formula	system	theory	remark	result
loss of one H atom from adsorbed SiH3 to the Rh(111) surface, leaving SiH2* and H*	-	harmonic transition-state theory on rev-vdW-DF2	this method missed its lab check on barriers; a bond is so stretched that an adsorbate may be little more than its pieces; no saddle, as the path falls straight to the products; a reactant or product has no intact minimum; further bonds break past the saddle	log10 of the backward rate constant in s⁻¹ (300 °C, per site at unit coverages) 6.3
non-crystalline InGaZnO4 carrying 6.9 OH per nm² of surface	C atom (bonded to O and 2 C, and to O of the surface) of intact adsorbed hexafluoroacetylacetone (enol), θ = 0.86 nm⁻²	PBEsol ΔSCF on r2SCAN+rVV10 geometries	its lab check passed, but had no case like this; one small patch, and a learned potential made the glass; the surface is metastable, as it has a lower form; at best metastable, as a reacted form is lower; a bond of the surface opens	core-level C 1s binding energy (from the vacuum level of the adsorbate-free surface, calibrated to one measured line) 293.40 eV
IrH adsorbed on Al/Ir-terminated IrAl(110)	-	optB88-vdW//rev-vdW-DF2	the same calculation in rev-vdW-DF2 missed its lab check	formation energy (against Ir(s) and H2(g)) 1.07 eV
SrSnO3 with the perovskite structure	pseudomorphic (111) layer, equibiaxial strain -2%, crystal symmetry P21/c	r2SCAN+rVV10	not checked against measurements	strain energy relative to the stress-free cell 53.6 meV per formula unit; mean in-plane stress (positive if tensile) -6.7 GPa
bare TiN(100)	reaction GaMe3 → C3H8Ga* + H* (by C-H scission, on the surface's metal atoms; GaMe3 = trimethylgallium), 1.16 nm² cell	r2SCAN+rVV10	this method missed its lab check on barriers	activation barrier (from the adsorbed state) 1.85 eV; transition-state energy (relative to the separated reactants) 0.28 eV
S-covered RuAl(110) at a coverage of 4.0 S atoms/nm², starting from the clean surface	1.00 nm² slab cell	RPBE//r2SCAN+rVV10	r2SCAN+rVV10 missed its lab check on level shifts; r2SCAN+rVV10's magnetism here may be an artefact	work function 4.97 eV; change in work function from the unmodified surface 0.39 eV
GaN(0001) with 0.75 ML OH and 0.25 ML H2O on the top-layer Ga atoms	band of the O-H stretch of hydrogen-bonded OH2 bonded to Ga (the 4th highest in wavenumber of 5 such; 2 modes per cell), 1.0 nm² per periodic cell	rev-vdW-DF2	the slab has an unscreened polarization field	mean length of the stretching bonds 1.032 Å
neon–mercury neutral-atom pair in isolation	lowest electronic state found, positive when Hg carries the partial positive charge	scalar-relativistic r2SCAN	-	dipole moment (0.6 Å apart) -1.01 D; dipole moment (0.7 Å apart) -1.94 D; dipole moment (0.8 Å apart) -1.63 D; dipole moment (0.9 Å apart) -1.16 D; dipole moment (1 Å apart) -1.09 D; dipole moment (1.1 Å apart) -4.74 D